Calculated properties

Q: What does HSE06 give for CaMg2TcN4 (Pmn21)?
A: The calculated band gap is 1.34 eV.

Q: What does r²SCAN+rVV10 give for AuSb5 (#12)?
A: The interband ε2 (3 eV) is 6.0 and the interband ε2 (5 eV) is 2.5.

Q: What does r2SCAN give for ordered Hf0.5Ti0.5Si (#26)?
A: The field gradient Vzz (Hf) is -3.68 ×10²¹ V/m², the field gradient's asymmetry (Hf) is 0.96, the quadrupole coupling size (Hf) is 300 MHz, the highest NQR line (Hf) is 57.9 MHz, the field gradient Vzz (Ti) is -0.77 ×10²¹ V/m² and the field gradient's asymmetry (Ti) is 0.15.

Q: What does r²SCAN+U give for Be2CrF8Rb (#148)?
A: The calculated least direct gap is 4.25 eV.

Q: What does r2SCAN give for Ta3Au (P4/mmm)?
A: The permittivity at 633 nm (ε1) is -5.7 and the permittivity at 633 nm (ε2) is 19.

Task: estimate the r2SCAN result for Er3Ga8Rh3 (#71).
Answer: electrons per atom (filled shells, Er 5d) 2.0, band centre from the Fermi level (filled shells, Er 5d) -2.73 eV, electrons per atom (filled shells, Rh 4d) 8.4, band centre from the Fermi level (filled shells, Rh 4d) -2.65 eV, electrons per atom (filled shells, Ga 4s) 1.0 and band centre from the Fermi level (filled shells, Ga 4s) -7.02 eV

Q: What does r2SCAN give for Sc3AuGa5 (P-62m)?
A: The interband ε2 (0.5 eV) is 18, the interband ε2 (0.75 eV) is 22, the interband ε2 (1 eV) is 26, the interband ε2 (1.25 eV) is 22, the interband ε2 (1.5 eV) is 22 and the interband ε2 (2 eV) is 31.

Task: estimate the r2SCAN result for Zn2In2F7 (C2/m).
Answer: elastic constant (C44) 11.2 GPa, elastic constant (C55) 29.2 GPa, elastic constant (C66) 28.9 GPa, elastic constant (C15) -7.6 GPa, elastic constant (C25) 0.5 GPa and elastic constant (C35) -8.2 GPa

Q: What does r²SCAN+rVV10 shifted to the HSE06 gap give for hexagonal TeZn (#186)?
A: The calculated onset above band gap is 0.07 eV, the onset of direct absorption at 10 per μm is 3.47 eV, the direct absorption at 589 nm is 0.00 per μm and the efficiency of an ideal solar cell 0.5 μm thick by direct absorption is 13.6 %.

Task: estimate the r²SCAN+rVV10 shifted to the HSE06 gap result for Br6KNaPu (#163).
Answer: refractive index at long wavelengths 1.81, electronic permittivity 3.26, refractive index at 589 nm 1.90, birefringence at long wavelengths 0.043, birefringence at 589 nm 0.086 and onset of direct absorption at 1 per μm 2.29 eV

Q: What does r2SCAN give for Ce2HN2 (#164)?
A: The interband ε2 (0.5 eV) is 5.6, the interband ε2 (0.75 eV) is 2.4, the interband ε2 (1 eV) is 1.0, the interband ε2 (1.25 eV) is 1.4, the interband ε2 (1.5 eV) is 0.90 and the interband ε2 (2 eV) is 2.5.

Task: estimate the r2SCAN result for BCuIr (#43).
Answer: mean Bader basin volume (Ir) 16.8 Å³, mean Bader basin volume (Cu) 11.7 Å³ and mean Bader basin volume (B) 6.6 Å³

Q: What does r²SCAN+rVV10 shifted to the HSE06 gap give for C6H16N4O6 (#14)?
A: The onset of direct absorption at 1 per μm is 5.68 eV, the calculated onset above band gap is 0.04 eV, the onset of direct absorption at 10 per μm is 6.92 eV, the direct absorption at 589 nm is 0.00 per μm and the efficiency of an ideal solar cell 0.5 μm thick by direct absorption is 0.0 %.

Task: estimate the r2SCAN result for Ba3O6Sb (#148).
Answer: site moments (O) 0.16 μB

Q: What does r2SCAN give for Ra3Co(CN)3 (P63/m)?
A: The field gradient Vzz (Ra) is 25.5 ×10²¹ V/m², the field gradient's asymmetry (Ra) is 0.35, the field gradient Vzz (Co) is 1.19 ×10²¹ V/m², the field gradient's asymmetry (Co) is 0.00, the quadrupole coupling size (Co) is 12.0 MHz and the highest NQR line (Co) is 2.58 MHz.

Q: What does r2SCAN give for AsGe2Sc6Te3 (#12) (remark: metallic, and in good metals electrons carry most of the heat)?
A: The bulk over shear modulus is 1.52, the longitudinal sound speed is 5.20 km/s, the transverse sound speed is 3.08 km/s, the mean sound speed is 3.41 km/s, the Debye temperature is 356 K and the minimum lattice thermal conductivity is 0.78 W/(m K).

Q: What does r2SCAN give for CaIn4Pd (#51)?
A: The mean Bader charge (Ca) is 1.38 e, the mean Bader charge (Pd) is -0.98 e and the mean Bader charge (In) is -0.10 e.

Task: estimate the r2SCAN result for Ta2Nb10RhAu3 (Pmmm).
Answer: reflectance (450 nm) 65 %, reflectance (550 nm) 65 %, reflectance (633 nm) 65 % and reflectance (650 nm) 66 %

Task: estimate the r²SCAN+rVV10 shifted to the HSE06 gap result for F16Sn6Ti (#15).
Answer: onset of direct absorption at 1 per μm 3.57 eV, calculated onset above band gap 0.03 eV, onset of direct absorption at 10 per μm 5.52 eV, direct absorption at 589 nm 0.00 per μm and efficiency of an ideal solar cell 0.5 μm thick by direct absorption 1.0 %

Task: estimate the r²SCAN+rVV10 result for K2SSe2Tl2 (#12).
Answer: electrons per atom (filled shells, K 3p) 6.0, band centre from the valence band top (filled shells, K 3p) -14.09 eV, electrons per atom (filled shells, Tl 6s) 1.6, band centre from the valence band top (filled shells, Tl 6s) -5.48 eV, electrons per atom (filled shells, Tl 6p) 1.3 and electrons per atom (filled shells, Se 4p) 4.7

Task: estimate the r2SCAN result for Cu3Zn2 (#12).
Answer: mean Bader charge (Cu) -0.12 e and mean Bader charge (Zn) 0.18 e

Q: What does r2SCAN give for In5La5Zn2 (#12)?
A: The states at the Fermi level per eV per atom of its element (La 5d) is 0.63, the states at the Fermi level per eV per atom of its element (La 4f) is 0.063, the states at the Fermi level per eV per atom of its element (Zn 3d) is 0.007, the states at the Fermi level per eV per atom of its element (In 5s) is 0.030 and the states at the Fermi level per eV per atom of its element (In 5p) is 0.27.

Q: What does r2SCAN give for Y4Mg3Mn2 (P2/m)?
A: The electrons per atom (filled shells, Y 4d) is 2.5, the band centre from the Fermi level (filled shells, Y 4d) is -1.21 eV, the electrons per atom (filled shells, Mn 3d) is 5.5 and the band centre from the Fermi level (filled shells, Mn 3d) is -2.91 eV.

Task: estimate the r²SCAN+rVV10 result for baylissite (K2Mg(CO3)2·4H2O).
Answer: bulk over shear modulus 3.07, longitudinal sound speed 4.75 km/s, transverse sound speed 2.26 km/s, mean sound speed 2.54 km/s, Debye temperature 352 K and minimum lattice thermal conductivity 1.1 W/(m K)